Simulation summary

1. wurtzite MgO in P63mc, (11-20) surface, 9.9 Å film: GGA-PBE electron affinity χ 2.56 eV [lab value: MgO (Fm-3m): electron affinity 0.85 eV]
2. C, N substituting for C in a sheet, 1 in 32: RPBE (remark: doubtful: the moment doesn't fit the electron count, so bands are partly filled on this k-mesh) net magnetic moment of the simulation cell (spin only) 0.543 μB, largest on-site spin moment 0.037 μB